transition-state theory on RPBE with PBEsol's prefactor run on isolated Rh adatom at an Ge-alloyed B-type step edge on Rh(111) (Ge in alternate edge sites) (remark: the same calculation in r2SCAN+rVV10 missed its lab check on barriers; the adatom is metastable, as it's lower once it enters or rearranges the surface; the added element's arrangement is assumed) finished: downhill hop rate across the step edge, per path, 25 °C = 63000 s⁻¹, downhill hop rate across the step edge, per path, 100 °C = 2e+06 s⁻¹, downhill hop rate across the step edge, per path, 250 °C = 1.1e+08 s⁻¹, downhill hop rate across the step edge, per path, 400 °C = 9.8e+08 s⁻¹
transition-state theory on RPBE with r2SCAN+rVV10's prefactor run on a single Mo adatom at a close-packed step of Cu(100) (remark: the same calculation in r2SCAN+rVV10 missed its lab check on barriers; the adatom is metastable, as it's lower once it enters or rearranges the surface) finished: downhill hop rate across the step edge, per path, 25 °C = 0.17 s⁻¹, downhill hop rate across the step edge, per path, 100 °C = 80 s⁻¹, downhill hop rate across the step edge, per path, 250 °C = 89000 s⁻¹, downhill hop rate across the step edge, per path, 400 °C = 4.3e+06 s⁻¹